Simulation summary

1. orthorhombic CsOH·2H2O (Pca2_1): HSE calculated VBM–CBM gap 6.4 eV
2. rhombohedral Br8Co2PbRb (R-3): r²SCAN+U+rVV10 V/N 32 Å³/atom
3. LiEuBr4 (I41/a): r²SCAN+rVV10 partial DOS of Eu 5d states at EF per eV and Eu atom 0.039, partial DOS of Eu 4f states at EF per eV and Eu atom 1.60, partial DOS of Br 4p states at EF per eV and Br atom 0.50
4. triclinic CoCm2(SO4)2(TeO3)2 (P-1): r²SCAN+U V/N 14 Å³/atom
5. orthorhombic CeRbScSe5 (Cmcm): r²SCAN+rVV10 m*_DOS (electrons) 23 m0, effective density of states in the conduction band at room temperature 2.7e+21 cm⁻³, energy separation to the next conduction band 0.00 eV, hole effective mass 0.79 m0, hole DOS effective mass 1.1 m0, effective density of states in the valence band at room temperature 3.1e+19 cm⁻³
6. crocoite (CrO4Pb): r²SCAN Vzz(Pb) 8.30 ×10²¹ V/m², EFG asymmetry parameter η at the Pb site 0.30, Vzz(Cr) -1.66 ×10²¹ V/m², EFG asymmetry parameter η at the Cr site 0.89, modulus of the chromium nuclear quadrupole coupling e²Qq/h 6.02 MHz, highest nuclear quadrupole resonance frequency of chromium 3.38 MHz
7. monoclinic BrCeCl3 (C2/m): HSE calculated VBM–CBM gap 1.7 eV
8. monoclinic Ag2F6K2Pb (C2/m): r²SCAN hole effective mass at 11° from the c* axis 1.3 m0, hole effective mass at 11 degrees from the crystallographic a direction 6.0 m0, b-axis hole effective mass 8.8 m0